Simulation summary

When NS4SiTa2 (P-3m1) is calculated with r2SCAN+rVV10, the computed bandgap energy is 0.00 eV.

When Y2C2HCl (Cm) is calculated with r2SCAN, the net spin moment is 0.00 Bohr magnetons per atom.

When LaSi2Tc2 (I4/mmm) is calculated with r2SCAN, the volume is 18.4 A^3/atom.

We ran r2SCAN+rVV10 on Ge3MnTe4 (R3m) and found that its DOS effective mass of electrons mde is 0.92 mₑ, its m*e along the lightest axis is 0.23 mₑ, its electron effective mass in the heaviest direction is 0.26 mₑ, its interband spacing to the next-higher band at the electron band edge is 0.57 eV, its hole DOS mass is 0.33 mₑ and its lowest hole effective mass in any crystal direction is 0.15 mₑ.

When Ba2Zn3As2O2 (I4/mmm) is calculated with r2SCAN with independent particles and r2SCAN's gap, where absorption reaches 1 per μm (remark: by direct transitions alone, 0.41 eV above the indirect gap), the threshold energy hν for an absorption coefficient of 1 per micron is 1.06 eV.

We ran HSE06 on LaLiO6Ti2 (C2/m) and found that its computed bandgap energy is 4.53 eV.

We ran r2SCAN on Zr3Ta2Al3B (P63/mcm) and found that its E_form is -0.49 eV atom⁻¹.

When Br8CaPb3 (P-43m) is calculated with r2SCAN+rVV10, the net spin moment is 0.00 Bohr magnetons per atom.

We ran r2SCAN+rVV10 on Na2Se2Sr (P-3m1) and found that its net spin moment is 0.00 Bohr magnetons per atom.

We ran PBEsol on Li2HgBr4 (I-42m) and found that its E_form is -1.06 eV atom⁻¹.

We ran rev-vdW-DF2 on ScAlSe3 (C2/m) and found that its net spin moment is 0.00 Bohr magnetons per atom.

We ran r2SCAN on MgBe2F6 (P1) and found that its volume is 12.2 A^3/atom.